DFT results

formula, symmetry, method, aggregate shear-wave velocity V_S [km/s], Debye temperature Θ_D from the average sound velocity [K]
Ga4AlSb4As, #119, HSE, 2.640, 287.7
TaCuGaAl, #47, HSE, 3.112, 419.5
CdHg2ZnTe4, Amm2, BEEF-vdW, 1.424, 144.0
MgAlSiN3, #4, HSEsol, 6.083, 922.0
Ni3CuPt2, #12, SevenNet-0 (machine-learned potential), 1.870, 269.0
Ti2BC, Amm2, GGA-PBEsol, 6.481, 997.8
TaNb5Cd3Ag, #38, PET-MAD-S 1.6 (machine-learned potential), 2.175, 273.6
Ag2PbGeS2Se2, #5, GGA-PBEsol, 1.418, 166.2
WRh2, #71, HISS, 3.137, 432.6
Ti6Al3CN2, #8, MACE-MPA-0 (machine-learned potential), 4.821, 669.9
YIn2AlN4, #6, GGA-PBEsol, 2.942, 402.8
MgCd5Pt4Au2, #139, PET-OMat-S (machine-learned potential), 1.636, 209.6
MgScInGa, #47, HSE12s, 3.105, 375.1
Ga2Al2P3Sb, #156, HSE, 3.496, 410.0
CsTlLi2Sn2S4, #8, GGA-PBEsol, 1.199, 135.0
MgPb3S4, #12, GGA-PBEsol, 2.145, 247.6
Cu2HgSiSTeSe2, #8, GGA-PBEsol, 2.011, 238.5
MgZn4Se4Te, Cm, GGA-PBEsol, 2.186, 252.0
Ga4P2AsSb, I-4, GGA-PBEsol, 2.985, 348.6
MoW2Ru3Ni6, #12, SevenNet-l3i5 (machine-learned potential), 2.510, 359.1
TaMoNb4W6, I4/mmm, PET-MAD-S 1.6 (machine-learned potential), 2.155, 281.1
MgHg2S3, #9, GGA-PBEsol, 1.659, 192.2
BaCdCu2O4, #65, GGA-PBEsol, 2.329, 310.4
Ca6SeTe2S3, #5, PET-OMAD-S (machine-learned potential), 2.997, 334.8
Sc6ZnHg2Al3, Cmmm, PET-OMAD-S (machine-learned potential), 2.486, 307.4
In2AsPSe6Te2, #1, GGA-PBEsol, 1.357, 146.9
Cd4SO3, #215, GGA-PBEsol, 1.561, 201.0
V3Cu, Cmmm, GGA-PBEsol, 2.835, 409.2
WRuNi2, #139, HISS, 3.043, 441.0
CdAsO2Cl, #11, GGA-PBEsol, 2.058, 269.2
In2GaAl2As5, #119, r²SCAN, 2.800, 317.2
Al5As2Sb3, #119, GGA-PBEsol, 2.813, 312.1